Ag2TeS3 (space group Cc) by DD-r2SCANH with spin-orbit coupling -> calculated bandgap energy 2.31 eV
Ca2InPd2 (space group C2/c, #15) by r2SCAN+rVV10 -> calculated bandgap energy 0.00 eV
MnV15Si8O56 (space group R3) by HSE -> calculated bandgap energy 3.33 eV
CdLa2O4 (space group Fd-3m, #227) by HSE -> calculated bandgap energy 3.41 eV
Cd2HgSeTe2 (space group Cmc21, #36) by G0W0 with spin-orbit coupling -> calculated bandgap energy 0.85 eV
InNd5Te4 (space group I4/m, #87) by r2SCAN+rVV10 (remark: 4f levels left out) -> calculated bandgap energy 0.00 eV
Sb2Se2Te (space group R3m, #160) by HSE -> calculated bandgap energy 0.64 eV
F7K3Zn2 (space group I4/mmm, #139) by HSE -> calculated bandgap energy 6.63 eV
strontium azide (space group Fddd, #70) by r2SCANh -> calculated bandgap energy 4.88 eV
AuO2Sr (space group C2/m, #12) by HSE -> calculated bandgap energy 2.88 eV
spinel MgO4Rh2 by HSE -> calculated bandgap energy 3.10 eV
BaNaO7ScSi2 (space group P21/m, #11) by HSE -> calculated bandgap energy 6.44 eV
Be15MgP32Sn16 (space group P-4, #81) by HSE -> calculated bandgap energy 1.70 eV
CdMgTe4Zn2 (space group I-42m, #121) by DD-r2SCANH with spin-orbit coupling -> calculated bandgap energy 2.26 eV
beta-diniobium nitride (space group P-31m, #162), without spin polarization by r²SCAN -> calculated bandgap energy 0.00 eV [lab value: Nb2N (phase not stated): band gap = 0 eV (a metal, no gap)]
Ga8GeO14 (space group Pmc21) by HSE -> calculated bandgap energy 3.39 eV
Br2C2N2O2 (space group P212121, #19) by HSE -> calculated bandgap energy 4.13 eV
okayamalite (B2Ca2O7Si) by DD-r2SCANH -> calculated bandgap energy 9.67 eV
Cd2P4SiSn (space group I-4, #82) by r2SCAN+rVV10 -> calculated bandgap energy 1.62 eV
AsHfSe (space group Immm, #71) by HSE -> calculated bandgap energy 0.00 eV
AgCdGaTe3 (space group Cm, #8) by G0W0 with spin-orbit coupling -> calculated bandgap energy 0.68 eV
Cd(H2PO3)2·H2O (space group P-1) by HSE -> calculated bandgap energy 6.98 eV
Ba24MgO36Sr11 (space group Pm, #6) by r2SCAN0 -> calculated bandgap energy 4.57 eV
Cs8PbMg3(SeO4)8·24H2O (space group P-1, #2) by HSE -> calculated bandgap energy 5.52 eV